Simulation summary

Compound & Symmetry & Case & Functional & Remark & Result \\
\hline
polar orthorhombic HfO$_2$ & Pca2$_1$ & Y–Ti complex (Y$_{\mathrm{Hf}}$–Ti$_{\mathrm{Hf}}$), charge 0, spin 1/2, about C1 symmetry, nucleus: Y with 7 O at 2.14 to 2.55 Å, part of the defect, 4.67 Å from the atom with the most spin & DD-PBE0 on HSE06 geometries & hardly checked against measurements for such a metal; a lower, rearranged state exists; the electron may be partly the host's own; the isotropic part lacks core polarization & isotropic ⁸⁹Y hyperfine coupling a -1.53 MHz; axial ⁸⁹Y hyperfine coupling b (A∥ = a + 2b) -1.06 MHz \\
baddeleyite (ZrO$_2$) & - & O–Ge complex (O$_{\mathrm{i}}$–Ge$_{\mathrm{Zr}}$), charge 0, at a 4-fold site of O, C1 symmetry, local vibrational mode: the only one, mainly a stretch of O-O & DFT-r2SCAN & its lab check passed, but had no case like this; the structure may be metastable in r2SCAN & harmonic wavenumber 970 cm-1; harmonic wavenumber (¹⁸O in place of ¹⁶O at the defect's O) 946 cm-1; harmonic wavenumber (¹⁸O in place of ¹⁶O at an O 1.43 Å from the defect's O) 940 cm-1 \\
amorphous Ga-Zn oxide (Ga:Zn = 2:1) & - & O atom (bonded to 1 Ga and 3 Zn at 1.84 to 2.10 Å), defect-free, quenched sample 6 & r²SCAN with semicore states & such values missed their lab check; a learned potential made the glass & quadrupole coupling C_Q of ¹⁷O -2.65 MHz \\
bare Al(111) & - & band of the Al-Si stretch of Si bonded to Al and three C (mixed with the motion of the slab's own bonds; one mode per cell) at the reacting site after the step SiMe3(NMe2) → SiMe3* + NMe2*, 1.1 nm² cell & DFT-PBEsol & not checked against measurements; the product may have lower forms & infrared intensity (per cell, field normal to the surface) 3.4 km/mol \\
gaseous HfO & - & name: hafnium monoxide & CCSD(T)//ωB97X-D3(BJ) & includes a large, rough spin-orbit shift & adiabatic electron affinity 0.58 eV \\
gas-phase oxidative addition Pt(CH3)2(cod) + HBr → PtH(CH3)2(cod)Br & - & cod: 1,5-cyclooctadiene & ωB97M-V//ωB97X-D3(BJ) & - & Eckart tunneling factor at the highest transition state (100 °C) 1.1; Eckart tunneling factor at the highest transition state (200 °C) 1.1; Eckart tunneling factor at the highest transition state (300 °C) 1; Eckart tunneling factor at the highest transition state (400 °C) 1 \\
the product complex of the gas-phase ligand exchange Ti(CH3)Cl3 + Al(N(CH3)2)3 → Ti(N(CH3)2)(CH3)Cl2 + Al(N(CH3)2)2Cl & - & singlet & ωB97X-D3(BJ) & - & entropy at 298 K and 1 bar relative to the separated reactants -209.4 J/(mol K); Ti-N distance (additional bond between the two reactants) 2.14 Å; Ti-N Mayer bond order (additional bond between the two reactants) 0.61; total Hirshfeld charge on the first reactant's atoms -0.21 e \\
low-density non-crystalline InGaZnO$_4$ (mass density 5.24 g/cm³) & - & O atom (bonded to 2 Ga and 1 Zn; to 1 In, 2 Ga and 1 Zn without the defect; 3.11 Å from the defect) at an O vacancy with one H 4.2 Å away (charge -1; as H on metal; the missing O was bonded to 2 In and 1 Zn; the metals nearest to the vacant site are In at 1.6 Å, In at 1.8 Å, Zn at 2.2 Å, Zn at 2.6 Å and In at 3.4 Å) & DFT-r2SCAN & not checked against measurements; a learned potential made the glass; metals trap two of the electrons, and in HSE06 such forms are almost never as stable as charge +1; without the cell's charged background, about 0.2 eV higher per unit of positive charge; with the core hole its sign may differ & initial-state O 1s binding-energy shift (relative to its element's mean in the defect-free film) -0.06 eV; initial-state O 1s binding-energy shift (relative to the same atom without the defect) 0.14 eV \\
Si_C near the 4H-SiC(1$\bar{1}$00)/SiO$_2$ interface & - & in 4H-SiC, 2.1 Å from interface 2, site coordinated by 4 Si & TASK & one site in one model; a metastable level in HSE06; includes a wider rearrangement of the stack; its depth differs with its charge; the same calculation in HSE06 missed its lab check & transition level above valence band of 4H-SiC (+2/+1) 0.27 eV \\
atomic N adsorbed on the clean GaSb(110) surface & - & θ = 0.63 nm⁻² & r²SCAN+rVV10 & this method missed its lab check; a bond of the surface opens & adsorption energy (negative if bound) -3.39 eV; adsorption energy (against half a free N2 molecule) 1.40 eV \\
OH-terminated α-cristobalite SiO$_2$(101) bearing 4.9 single Si–OH groups per square nanometer & - & C atom (in C12H14O3Y; bonded to 3 C and Y; C-C 1.41 to 1.49 Å, C-Y 2.71 Å) of the adsorbed product of the step O-Y(MeCp)2* + O3 → O-Y(MeCp)(MeCpO3)* (earlier: Y(MeCp)3 binds at O-H and loses MeCp as MeCpH), θ = 0.61 nm⁻² & PBEsol ΔSCF on r²SCAN+rVV10 geometries & its lab check passed, but had no case like this; the product may have lower forms & core-level C 1s binding energy (from the vacuum level of the adsorbate-free surface, calibrated to one measured line) 290.38 eV \\
bare AlN(10-10) & - & Hf atom (in C9H17HfN2; bonded to 2 N and 5 C, and to 2 N of the surface) of reacted HfCp(NMe2)3 (split into C9H17HfN2 (on Al and N) and C2H6N (on Al)), coverage 0.59 per nm² & r²SCAN+rVV10 & other products may be lower & shortest bond length Hf-N 2.34 Å; longest bond length Hf-N 2.36 Å; shortest bond length Hf-C 2.46 Å; longest bond length Hf-C 2.59 Å; shortest bond length Hf-N (to the surface) 2.15 Å; longest bond length Hf-N (to the surface) 2.23 Å \\
first transition state in the aqueous cleavage of the Ge-Ge bond of Ge(GeH3)(OH)2-GeH3 (a cluster model of germanium) by water & - & 6 further explicit waters, in pure water, direct path with no adduct; at this point: Ge-O forms, Ge-Ge breaks and H transfer & B3LYP-D4/C-PCM & - & Ge-Ge distance (bond to the leaving group) 3.406 Å; magnitude of the imaginary frequency 50 cm-1; Ge-O distance (forming bond) 1.831 Å; angle between the forming bond and the bond to the leaving group 170 degrees \\
hydroxylated rutile SnO$_2$(110) with terminal OH at 4.7 nm⁻² and bridging OH at 4.7 nm⁻² & - & reaction O-InCl2* + H2O → O-InCl(OH)* + HCl (co-reactant's ligand exchange; following O-H* + InCl3 → O-InCl2* + HCl; the grafted In is bonded to one O and one OH of the surface), cell cross-section 1.29 nm² parallel to the surface & HSE06-D3(BJ)//r²SCAN+rVV10 & r2SCAN+rVV10 missed its lab check on barriers; other bonds change too; sensitive to the slab's thickness & overall barrier (largest rise from any state to a later one, desorption included) 1.56 eV \\
symmetrically dimerized bare diamond(100)(2×1) surface & - & Cl atom (bonded to Hf, and to C of the surface) of intact adsorbed HfCl4, θ = 0.99 nm⁻² & r²SCAN+rVV10 & a lower magnetic state wasn't used & bond length Cl-Hf 2.70 Å; bond length Cl-C (to the surface) 1.84 Å; height above the adsorbate-free surface's top heavy atom 1.8 Å \\
LiF surface with (100) orientation & - & ligand transfer F* + SiF3Cl → Cl* + SiF4, which hands Cl to a top Li atom (originally bonded to 5 F), simulation cell with a 1.18 nm² cross-section parallel to the surface & HSE06-D3(BJ)//r²SCAN+rVV10 & not checked against measurements & adsorption energy before reaction (negative if bound) -0.49 eV; reaction energy (from the separated reactants to the separated products) -0.39 eV; reaction energy (from the separated reactants to the adsorbed products, before desorption) -0.73 eV; desorption energy of the gaseous product 0.34 eV \\
MFM capacitor of tetragonal (P4mm) PbTiO$_3$ (001) with its Ru-terminated RuAl(001) top and bottom electrodes shorted & - & film of 16 cation layers, bottom termination TiO$_2$, top termination PbO, CsCl-structure RuAl electrodes matched to the film lattice, ideal abrupt interfaces, single-domain, P directed away from the bottom interface, planes numbered from the bottom interface & r²SCAN+rVV10 & not checked against measurements; the electrode is strained by up to 8.0% & density of states at the Fermi level in cation plane 13 0.0019 per eV per cation; density of states at the Fermi level in cation plane 14 0.0086 per eV per cation; density of states at the Fermi level in cation plane 15 0.056 per eV per cation; density of states at the Fermi level in cation plane 16 0.24 per eV per cation \\
Co(0001) (clean surface) & - & surface Co atom (bonded to 9 Co, and to I of the adsorbate; level with the adsorbate-free surface's top heavy atom; one of 10 alike) beside reacted SiI4 (split into Si (on Co) and 4 × I (on Co)), θ = 1.19 nm⁻² & r²SCAN ΔSCF on r²SCAN+rVV10 geometries & its lab check passed, but had no case like this; its calibration, in a metal, may not carry over; other products may be lower; about the mean of a spin-split line & core-level Co 2p3/2 binding energy (from the Fermi level, calibrated to one measured line) 778.31 eV \\
N vacancy decorated with 2 H atoms in the interfacial region of SiO$_2$ on the polar faces of Al$_{0.25}$Ga$_{0.75}$N & - & in the Al$_{0.25}$Ga$_{0.75}$N layer, 1.3 Å from its metal-polar (0001) boundary with SiO$_2$ (interface 1) & DFT-r2SCAN & one site in one model; the passivant doesn't stay bonded at the defect; the defect moves or rebonds away from this site; this method missed its lab check & Ga-H bond length (charge state +1) 1.530 Å; harmonic Ga-H stretch wavenumber (charge state +1) 2065 cm-1; anharmonic Ga-H stretch wavenumber (charge state +1) 2005 cm-1; harmonic Ga-D stretch wavenumber (charge state +1) 1471 cm-1; anharmonic Ga-D stretch wavenumber (charge state +1) 1440 cm-1 \\
amorphous mixed oxide of indium, gallium and zinc in the atomic proportions 2:3:1 & - & In atom (with a share of the trapped electrons; neighbours O at 2.16, 2.16, 2.26 and 2.54 Å; nearest metal Ga at 2.67 Å; 1.78 Å from the defect) at an O vacancy holding one H (charge -1; as H on metal; the missing O was bonded to 1 In and 2 Ga; nearest metals In at 1.8 Å, Ga at 1.8 Å, Ga at 2.4 Å, Zn at 2.8 Å and In at 2.9 Å) & DFT-r2SCAN & not checked against measurements; a learned potential made the glass; metals trap two of the electrons, and in HSE06 such forms are almost never as stable as charge +1; without the cell's charged background, about 0.2 eV higher per unit of positive charge; with the core hole its sign may differ & initial-state In 1s binding-energy shift (relative to its element's mean in the defect-free film) 0.57 eV; initial-state In 1s binding-energy shift (relative to the same atom without the defect) 0.26 eV \\
Pd$_2$Si & P$\bar{6}$2m & substitutional W on the Pd site (W$_{\mathrm{Pd}}$), most favorable crystallographically distinct site & PBEsol on r²SCAN geometries & not checked against measurements & solution energy (against bulk W and bulk Pd) 2.44 eV \\
clean (10$\bar{1}$0) surface of GaN & - & O atom (bonded to C, and to Ga of the surface) of intact adsorbed W(CO)6, θ = 1.01 nm⁻² & PBEsol ΔSCF on r²SCAN+rVV10 geometries & its lab check passed, but had no case like this; at best metastable, as a reacted form is lower & core-level O 1s binding energy (from the vacuum level of the adsorbate-free surface, calibrated to one measured line) 536.96 eV \\
surface reaction SiH$_3$Cl* → SiH$_3$* + Cl* over Si-terminated CoSi$_2$(111) with a preadsorbed ethylcyclopentadienyl density of 3.4 per nm² & - & 1.49 nm² of surface per periodic cell & rev-vdW-DF2 & this method missed its lab check on clean surfaces' barriers; the layer rearranges into a lower form than its reference; the surface itself rearranges; the layer has a lower arrangement that the search missed; no saddle, and the path may rise further & energy of the proposed path's top above the separately adsorbed products 2.38 eV \\
MgO(100) after 2.8 per nm² O-to-2 F replacements on the bare surface & - & recoil ejection of F from the surface, F atom 2.01 Å below the topmost atom, with 4 F-Mg bonds to the surface, recoil along the outward surface normal, 1.41 nm² cell, 0 K & RPBE on r²SCAN geometries & not checked against measurements & frozen-atom removal energy (to take neutral F far away with every atom frozen) 6.98 eV \\